Simulation summary

compound, symmetry, case, theory, result
Co5Cu2 (11-20), "R-3m, rhombohedral", 4.9 Å slab, r2SCAN meta-GGA, surface energy 2.36 J/m²
SrAl, P63/mmc, -, r2SCAN meta-GGA, volume 37.2 Å³ per atom